Relaxed structures from a DFT study of the reaction SiH3Cl* → SiH3* + Cl* on Ni-terminated δ-Ni2Si(100) (axes b < a < c) precovered with 5.7 CO per nm²

They can include metastable forms and reference structures, such as a clean host or a free molecule. Learned potentials proposed many of the starting structures, and made any amorphous part.

A slab (C6Ni48O6Si24), relaxed in rev-vdW-DF2 with the first 32 atoms held:
84
Lattice="10.2355 0 0 -0.551 10.2207 0 0 0 22.5" pbc="T T F"
Ni 0.311 1.679 6
Ni 7.85 4.234 6
Ni 5.154 6.789 6
Ni 2.457 9.344 6
Ni 4.737 0.949 6.646
Ni 2.041 3.504 6.646
Ni 9.58 6.059 6.646
Ni 6.883 8.614 6.646
Si 9.008 0.055 6.872
Si 6.311 2.61 6.872
Si 3.615 5.165 6.872
Si 0.918 7.72 6.872
Si 2.542 1.332 7.232
Si -0.155 3.887 7.232
Si 7.384 6.443 7.232
Si 4.687 8.998 7.232
Ni 8.507 2.226 7.459
Ni 5.81 4.782 7.459
Ni 3.114 7.337 7.459
Ni 0.417 9.892 7.459
Ni 6.777 0.401 8.104
Ni 4.081 2.956 8.104
Ni 1.384 5.511 8.104
Ni 8.923 8.067 8.104
Ni 0.762 2.154 8.508
Ni 8.3 4.709 8.508
Ni 5.604 7.264 8.508
Ni 2.907 9.819 8.508
Ni 9.268 0.329 9.154
Ni 6.571 2.884 9.154
Ni 3.874 5.439 9.154
Ni 1.178 7.994 9.154
Si 5.008 1.234 9.307
Si 2.301 3.793 9.32
Si 9.845 6.34 9.349
Si 7.158 8.89 9.323
Si 8.746 2.48 9.746
Si 6.051 5.034 9.745
Si 3.37 7.607 9.732
Si 0.673 10.163 9.732
Ni 2.791 1.603 9.897
Ni 0.081 4.145 9.914
Ni 7.628 6.693 9.915
Ni 4.944 9.262 9.898
Ni 1.873 6.044 10.586
Ni 9.427 8.585 10.588
Ni 7.25 0.891 10.663
Ni 4.545 3.453 10.662
Ni 0.228 1.589 11.091
Ni 7.767 4.146 11.078
Ni 5.069 6.701 11.09
Ni 2.371 9.253 11.104
Ni 4.657 0.868 11.5
Ni 1.959 3.419 11.52
Ni 6.801 8.531 11.525
Ni 9.492 5.968 11.562
Si 3.493 5.049 12.13
Si 0.799 7.595 12.149
Si 8.346 10.147 12.137
Si 2.45 1.242 12.164
Si 6.188 2.48 12.151
Si 10.01 3.811 12.209
Si 7.31 6.37 12.211
Si 4.6 8.902 12.166
Ni 8.441 2.162 12.598
Ni 5.749 4.712 12.597
Ni 3.051 7.27 12.627
Ni 0.354 9.826 12.628
Ni 1.284 5.402 12.874
Ni 8.818 7.961 12.876
Ni 6.647 0.258 12.988
Ni 3.939 2.824 12.986
C 8.623 2.349 14.348
C 5.927 4.901 14.347
C 3.144 7.346 14.39
C 0.442 9.922 14.39
C 6.329 0.092 14.722
C 3.729 2.558 14.724
O 8.731 2.464 15.488
O 6.038 5.012 15.487
O 3.21 7.393 15.538
O 0.499 9.988 15.538
O 3.565 2.373 15.848
O 5.539 10.196 15.841
